monoclinic Ce₃ZrO₈ in No. 12, at 20 GPa
functional: PBEsol
lattice parameter a: 12.09 Å
lattice parameter b: 3.670 Å
cell parameter along the c axis: 6.338 Å
mass density: 7.667 g/cm^3
average nearest-neighbor distance: 2.198 Å
minimum first-shell distance around Zr: 2.154 Å